FeVN2 (R-3m)
functional: PBE
crystallographic density D_x: 6.732 g/cm^3
average distance from each atom to its closest neighbor: 2.018 angstrom
cell parameter a: 2.952 angstrom
unit-cell edge length c: 13.22 angstrom
avg. NN distance at the Fe site (6 neighbors): 2.007 angstrom

ScPb2BiO6 (Fm-3m)
functional: MACE-MPA-0 (machine-learned potential)
lowest zone-center optical phonon frequency (negative if imaginary): -181.7 cm-1

ScGaP2 (R-3m)
functional: optB88-vdW
volume: 18.3 Å3/atom

half-Heusler LuNiBi (F-43m)
functional: MACE-MPA-0 (machine-learned potential)
polycrystalline longitudinal elastic wave velocity v_l: 3.789 km s⁻¹
S-wave velocity of the polycrystalline material: 2.097 km s⁻¹
Debye temperature Θ_D from the average sound velocity: 248.7 K

CaCl2, 2D form, -1.5% uniaxial strain in its plane, at right angles to a shortest lattice vector
functional: PBEsol
theoretical minimum vertical band gap: 5.994 eV

TiCr2NbO8 (Cmmm)
functional: r2SCAN
N(E) within ~0.4 eV of E_F: 0.212 states/eV per atom
spin polarisation near the Fermi level: 100 %
max. atomic spin moment m_s: 2.103 μB

TiCrAlC (P-3m1), +2% biaxial strain in the (0001) plane
functional: PBEsol
N(E) within ~0.2 eV of E_F: 0.473 states/eV per atom

W7Mo (C2/m)
functional: PET-OMat-S (machine-learned potential)
heat of formation: 0.00 eV per atom

Ga2AlN3 (P3m1), +2% biaxial strain in the (0001) plane
functional: PBEsol
lowest zone-center optical phonon frequency (negative if imaginary): 125.3 cm-1

B20 RuSi
functional: PET-MAD-S 1.6 (machine-learned potential)
shear modulus (VRH average): 70.00 GPa
modulus of elasticity (Hill average): 183.8 GPa
elastic constant C11: 221.8 GPa
elastic constant C12: 134.4 GPa
elastic constant C44: 95.95 GPa
Voigt-Reuss-Hill Poisson ratio ν_VRH: 0.313

Cd2SeSO8 (Pm), +2% biaxial strain in the (001) plane, other dimensions held
functional: HSE06@PBE
theoretical minimum vertical band gap: 4.093 eV

KMn3TaO9 (Pmn21)
functional: PBE+U
max. atomic spin moment m_s: 3.340 μB

zinc-blende InP (F-43m), -1.5% biaxial strain in the (001) plane
functional: GW (G₀W₀@PBE)
theoretical minimum vertical band gap: 0.963 eV
experiment: unstrained InP (sphalerite, F-43m): band gap = 1.35 eV (at Γ)

GaSbSeTe2 (Imm2)
functional: PBEsol
longest center-to-vertex distance in the Ga coordination polyhedron: 2.998 angstrom

TiNbAlC (P-3m1), +1.5% biaxial strain in the (0001) plane
functional: PBEsol
N(E) within ~0.2 eV of E_F: 0.324 states/eV per atom
strain energy per atom: 6.005 meV per atom
mean in-plane normal stress in the tension-positive convention: 4.926 GPa

ScAlO3 (R32), +0.75% biaxial strain in the (11-20) plane
functional: PBEsol
remark: doubtful
directionally averaged hole effective mass (harmonic mean): 1.779 mₑ

Hf3ZrSe8 (P-42m)
functional: PBE
electron effective mass m*: 0.44 mₑ

Hf4SSe7 (Cm), -2.4% biaxial strain in the (100) plane
functional: PBE+D3(BJ)
cell parameter a: 25.15 angstrom
lattice parameter b: 3.617 angstrom
unit-cell edge length c: 6.248 angstrom
crystallographic density D_x: 7.833 g/cm^3
average distance from each atom to its closest neighbor: 2.618 angstrom
minimum first-shell distance around Se: 2.645 angstrom

Ba2HfPbO6 (P4/mmm)
functional: PBE
remark: doubtful
directionally averaged hole effective mass (harmonic mean): 1.237 mₑ

CdMnSe2 (Cm), +2.25% uniaxial strain along [001], other dimensions held
functional: LDA
remark: doubtful
directionally averaged hole effective mass (harmonic mean): 0.359 mₑ

MnFeCo2Pt2Ni2 (P4/mmm)
functional: r2SCAN
remark: doubtful: it relaxed to a cell whose proportions differ from the given one's by over 8%
N(E) within ~0.4 eV of E_F: 0.650 states/eV per atom
spin polarisation near the Fermi level: -54.05 %
max. atomic spin moment m_s: 3.720 μB

Zr3S (P6_322)
functional: SevenNet-l3i5 (machine-learned potential)
remark: doubtful: it relaxed to a cell whose proportions differ from the given one's by over 8%
heat of formation: -0.73 eV per atom

In3AlN3As (Pm)
functional: PBEsol
crystallographic density D_x: 5.884 g/cm^3
average distance from each atom to its closest neighbor: 2.091 angstrom
cell parameter a: 5.596 angstrom
lattice parameter b: 3.499 angstrom
unit-cell edge length c: 7.042 angstrom
conventional unit-cell parameter β: 91.92 deg

TiReTe4 (P-6m2), at 3 GPa
functional: optB86b-vdW
remark: doubtful
density of states at the Fermi energy: 0.766 states/eV per atom